| Formula | Symmetry | Method | Result |
|---|---|---|---|
| RbUB2O6 | R-3 | r2SCAN+U | distance between the nearest boron and oxygen atoms 1.37 angstrom; distance between the nearest uranium and oxygen atoms 2.15 angstrom; distance between the nearest rubidium and oxygen atoms 3.00 angstrom |
| HfKRb2OF5 | I4mm | r²SCAN | distance between the nearest hafnium and oxygen atoms 1.87 angstrom; distance between the nearest hafnium and fluorine atoms 2.04 angstrom; distance between the nearest potassium and fluorine atoms 2.51 angstrom; distance between the nearest rubidium and fluorine atoms 3.08 angstrom |
| AlZn2Au4Cu | R-3m | r²SCAN | distance between the nearest gold and zinc atoms 2.67 angstrom; distance between the nearest gold and aluminum atoms 2.68 angstrom; distance between the nearest copper and gold atoms 2.73 angstrom |
| YbCaH2Cl2 | P4mm | r²SCAN | distance between the nearest ytterbium and hydrogen atoms 2.30 angstrom; distance between the nearest calcium and hydrogen atoms 2.32 angstrom; distance between the nearest ytterbium and chlorine atoms 2.88 angstrom; distance between the nearest calcium and chlorine atoms 2.89 angstrom |
| MgCuGeO4 | Imma | r2SCAN+U | distance between the nearest germanium and oxygen atoms 1.90 angstrom; distance between the nearest copper and oxygen atoms 1.98 angstrom; distance between the nearest magnesium and oxygen atoms 1.98 angstrom |
| Sc8Al2Sn | C2/m | r²SCAN | distance between the nearest scandium and aluminum atoms 2.86 angstrom; distance between the nearest scandium and tin atoms 3.00 angstrom |
| Au4GaBi5 | C2/m | r2SCAN+rVV10 | distance between the nearest gold and gallium atoms 2.61 angstrom; distance between the nearest gold and bismuth atoms 2.87 angstrom |
| Ni4CuN | C2/c | r²SCAN | distance between the nearest nickel and nitrogen atoms 1.84 angstrom; distance between the nearest nickel and copper atoms 2.51 angstrom |
| IrMn3 | Pmmn | r²SCAN | minimum Mn–Mn interatomic distance 2.62 angstrom; distance between the nearest manganese and iridium atoms 2.67 angstrom |
| CaCm2Te4 | P2/m | r2SCAN+rVV10 | dNN(Cm–Te) 3.08 angstrom; distance between the nearest calcium and tellurium atoms 3.12 angstrom |
| HgCu3Rb4F12 | Im-3m | r²SCAN | distance between the nearest copper and fluorine atoms 1.92 angstrom; distance between the nearest mercury and fluorine atoms 2.27 angstrom; distance between the nearest rubidium and fluorine atoms 2.96 angstrom |
| AgTlSe | Pnma | r²SCAN | distance between the nearest silver and selenium atoms 2.67 angstrom; distance between the nearest thallium and selenium atoms 3.25 angstrom |
| Zn4Pd3Co | P4/mmm | r²SCAN | distance between the nearest cobalt and zinc atoms 2.54 angstrom; distance between the nearest palladium and zinc atoms 2.63 angstrom |
| InBiBr4 | C2/c | r2SCAN+rVV10 | distance between the nearest bismuth and bromine atoms 2.78 angstrom; distance between the nearest indium and bromine atoms 3.14 angstrom |
| Sn4Zn4La3 | C2/m | r²SCAN | distance between the nearest zinc and tin atoms 2.63 angstrom; distance between the nearest lanthanum and zinc atoms 3.11 angstrom |
| GaRh6Sc5 | Immm | r²SCAN | distance between the nearest scandium and rhodium atoms 2.67 angstrom; distance between the nearest rhodium and gallium atoms 2.72 angstrom |
| Ga3La2Ge4 | Cmce | r²SCAN | distance between the nearest gallium and germanium atoms 2.52 angstrom; distance between the nearest lanthanum and germanium atoms 3.15 angstrom |
| Pd4Ni3SrO12 | Im-3 | r2SCAN+U | distance between the nearest nickel and oxygen atoms 1.95 angstrom; distance between the nearest palladium and oxygen atoms 2.01 angstrom; distance between the nearest strontium and oxygen atoms 2.70 angstrom |
| PtPdNi2 | P4/mmm | r²SCAN | distance between the nearest nickel and palladium atoms 2.61 angstrom; distance between the nearest nickel and platinum atoms 2.61 angstrom |
| CuZrLa | Cmcm | r²SCAN | distance between the nearest zirconium and copper atoms 2.68 angstrom; distance between the nearest lanthanum and copper atoms 3.11 angstrom |
| Ca3MgRh | C2/m | r²SCAN | distance between the nearest magnesium and rhodium atoms 2.64 angstrom; distance between the nearest calcium and rhodium atoms 2.87 angstrom |
| Ga3ZnBa2Ge4 | P-4m2 | r²SCAN | distance between the nearest gallium and germanium atoms 2.57 angstrom; distance between the nearest zinc and germanium atoms 2.68 angstrom; distance between the nearest barium and zinc atoms 3.44 angstrom |
| CdOsK2H6 | P-3m1 | r²SCAN | distance between the nearest osmium and hydrogen atoms 1.72 angstrom; distance between the nearest cadmium and hydrogen atoms 2.27 angstrom; distance between the nearest potassium and hydrogen atoms 2.71 angstrom |
| Ba3Mg7Ag4 | C2/m | r²SCAN | distance between the nearest magnesium and silver atoms 2.82 angstrom; distance between the nearest barium and silver atoms 3.42 angstrom |
| MnSO4 | P-1 | r2SCAN+U | distance between the nearest sulfur and oxygen atoms 1.46 angstrom; distance between the nearest manganese and oxygen atoms 2.00 angstrom |
| Pt9MnGe2 | P4/mmm | r²SCAN | distance between the nearest platinum and germanium atoms 2.72 angstrom; minimum Pt–Pt interatomic distance 2.76 angstrom; distance between the nearest manganese and platinum atoms 2.77 angstrom |
| Pt2La2Ge | Immm | r²SCAN | distance between the nearest platinum and germanium atoms 2.73 angstrom; minimum Pt–Pt interatomic distance 2.73 angstrom; distance between the nearest lanthanum and platinum atoms 3.01 angstrom |
| In5RhHf | P4/mmm | r²SCAN | distance between the nearest rhodium and indium atoms 2.73 angstrom; minimum In–In interatomic distance 2.99 angstrom; distance between the nearest hafnium and indium atoms 3.12 angstrom |
| MgAg7Al4 | P-3m1 | r²SCAN | distance between the nearest silver and aluminum atoms 2.70 angstrom; distance between the nearest magnesium and silver atoms 2.75 angstrom |
| SnZn2 | Imm2 | r²SCAN | minimum Zn–Zn interatomic distance 2.61 angstrom; distance between the nearest zinc and tin atoms 2.71 angstrom |
| Na6Br5Cl | C2/m | r2SCAN+rVV10 | distance between the nearest sodium and chlorine atoms 2.85 angstrom; distance between the nearest sodium and bromine atoms 2.91 angstrom |
| Al3Ru2La3 | C2/m | r²SCAN | distance between the nearest ruthenium and aluminum atoms 2.54 angstrom; distance between the nearest lanthanum and ruthenium atoms 2.57 angstrom; minimum Al–Al interatomic distance 3.35 angstrom |